First-principles data

We ran DFT (r2SCAN) on Sn2Pb2SSe3 (P3m1, #156) (under an applied pressure of 3 GPa) (remark: doubtful) and found that its conduction-band effective mass is 0.21 mₑ.
We ran rVV10 on C4H10N2O4 (Pccn, #56) ((010) plane strained biaxially by -1%) and found that its calculated energy gap is 4.9 eV.
When SrSbS4 (P-1, #2) ((001) in-plane biaxial strain of +3%, no out-of-plane cell relaxation) is calculated with DFT-PBEsol, the calculated minimum direct band gap is 0.872 eV.
When NaGaS2 (I-42d, #122) is calculated with PET-OMAD-S (machine-learned potential), the ΔEf is -1.0 eV per atom.